VNi5 intermetallic in Cmmm | SCAN+rVV10 | average DOS within approximately ±0.4 eV of the Fermi level: 1.072 states/eV per atom
perovskite KNiF3 in Pm-3m | DFT-LDA | maximum local spin moment: 1.476 μ_B; vs expt.: ordered moment = 1.9 μB (perovskite, for Ni, neutron diffraction)
ordered In0.5Ga0.5As in R-3m, point defect Tl_Ga, 1 in every 7 substituted | MS1 (remark: doubtful: it includes the strain energy of another functional's geometry) | substitution energy E_sub: 0.51 eV
YRh2Zn2 in P4/mbm | MACE-MPA-0 (machine-learned potential) | atomic volume: 16.3 Å³/atom
TiSiGe in Pm | PET-OMat-S (machine-learned potential) | Voigt–Reuss–Hill shear modulus: 71.55 GPa | VRH-averaged elastic modulus E: 176.8 GPa | excess enthalpy over a mechanical mixture of Cmcm TiSi2 and Cmcm TiGe2: 27.56 meV atom⁻¹ | ν_VRH: 0.236 | longitudinal wave velocity of the polycrystalline aggregate: 6.218 km s⁻¹ | aggregate shear-wave velocity VS: 3.656 km s⁻¹
sillimanite (Al2SiO5) in Pnma, Te substituting for Al (4-fold site), 1 in 16 | HSE | lattice constant a: 7.843 Å | cell length b: 5.793 Å | cell length c: 7.390 Å | average bond length at the dopant site (4 nearest neighbors): 2.135 Å | change in cell volume per atom: 1.018 %
ZnCdSnGeAs4 in P1 | MACE-MPA-0 (machine-learned potential) | E_f: -0.14 eV/atom
Pd3Ag intermetallic in Cmmm, neutral point defect N_i, simulation box of 32 atoms | r²SCAN | average DOS within approximately ±0.4 eV of the Fermi level: 0.879 states/eV per atom
Na2Ca2C3O9 in Amm2, B substituting for C (site 1 of 2), 1 in 6 | PET-OMat-S (machine-learned potential) | substitution energy E_sub: -1.03 eV
CaPtGa2 intermetallic in Cmcm, (001) slab, film thickness 10.4 Å | r²SCAN | computed band-gap energy: 0.00 eV
MnC4N6 in P42/mnm, P substituting for N (next to 1 C), 1 in 24 | GGA-PBEsol (remark: not the ground state) | substitution energy E_sub: 1.64 eV
CoSn8 intermetallic in P31m, neutral point defect Sn_i, in the cobalt-rich limit, using a cell of 27 atoms | GGA-PBEsol (remark: doubtful) | formation energy E_f: 0.12 eV
Y3Au2Ga intermetallic in P4/mmm | DFT-LDA | average DOS within approximately ±0.4 eV of the Fermi level: 0.691 states/eV per atom
Sc4SbTe3 in Cmmm, neutral point defect Va_Sc (next to 1 Sb and 5 Te), 32-atom supercell, referenced to the pure elements | DFT-LDA (remark: doubtful: it includes the strain energy of another functional's geometry) | formation energy E_f: 0.79 eV
HfSnS2Te2 in P2/m, sheet, 2L | LDA+SOC | average DOS within approximately ±0.2 eV of the Fermi level: 0.195 states/eV per atom
In5NP4 in I-4, neutral point defect N_P, simulation box of 30 atoms | r2SCAN+rVV10 | computed maximum gap around the Fermi energy: 0.216 eV | computed ε(lowest unoccupied) − ε(highest occupied): 0.216 eV
Mg4TiPt5 intermetallic in P4/mmm, (110) slab, film thickness 6.2 Å | r²SCAN | average DOS within approximately ±0.2 eV of the Fermi level: 0.466 states/eV per atom
MgNi2AsO6 in R3, Si substituting for As, 1 in 4 | HSE | net μ_spin per cell: 11 μ_B | maximum local spin moment: 1.715 μ_B
Zr2Pd3NiAl2 in P3m1, (11-20) surface, 10.5 Å film | GGA-PBEsol | average DOS within approximately ±0.2 eV of the Fermi level: 0.681 states/eV per atom
rhodium platinum boride (RhPt2B) in Pmmn | HSE | average DOS within approximately ±0.4 eV of the Fermi level: 0.477 states/eV per atom
Hf2CN4(11-20) surface in P-3m1, film thickness 5.3 Å | GGA-PBEsol | surface formation energy: 1.46 J m⁻²
calcium rhodium platinum silicide (Ca2RhPt3Si4) in P-4m2, neutral point defect Va_Pt (4-fold site), simulation box of 40 atoms | DFT-LDA | average DOS within approximately ±0.4 eV of the Fermi level: 0.428 states/eV per atom
Ag2ZnSnS4 in I-42m, Pd substituting for Ag, 1 in 8 | r²SCAN | lattice constant a: 5.472 Å | cell length c: 12.12 Å | average bond length at the dopant site (4 nearest neighbors): 2.413 Å | change in cell volume per atom: -1.059 %
zirconium titanium nitride (ZrTiN) in C2/m, (010) slab, film thickness 4.7 Å | HSEsol (remark: doubtful: it includes the strain energy of another functional's geometry) | surface formation energy: 2.44 J m⁻²
ZrTiN2 in I41/amd, (001) surface, 10.9 Å film | DFT-LDA (remark: doubtful: it includes the strain energy of another functional's geometry) | surface formation energy: 1.74 J m⁻²
ordered Ba0.75Ca0.25(110) surface in P4/mmm, film thickness 13.5 Å | HSE | average DOS within approximately ±0.2 eV of the Fermi level: 1.198 states/eV per atom
antiperovskite K3OBr, point defect S_O, 25% S substitution | PBE0 | computed maximum gap around the Fermi energy: 2.945 eV | computed ε(lowest unoccupied) − ε(highest occupied): 2.945 eV
MnNiN2 in I-42d, (110) surface, 9.0 Å film | rev-vdW-DF2 | work function Φ: 5.28 eV
barium calcium nickel germanide (BaCaNi4Ge2) in P-6m2, point defect Pt_Ni (6-fold site), 1 in every 16 substituted | HSEsol | average DOS within approximately ±0.4 eV of the Fermi level: 0.428 states/eV per atom
Hf3GeCN in P-3m1 | HSE | K0: 197 GPa
strontium ruthenium nickel silicide (SrRuNiSi2) in I-4m2 | r²SCAN | lattice constant a: 4.018 Å | cell length c: 10.83 Å | volumetric mass density: 5.766 g cm⁻³ | mean nearest-neighbour distance: 2.512 Å | shortest nearest-neighbor distance: 2.335 Å
palladium gold oxide (PdAuO2) in P6_3/mmc, point defect Ga_Au, 1 in every 8 substituted | r2SCAN+SOC | average DOS within approximately ±0.4 eV of the Fermi level: 0.546 states/eV per atom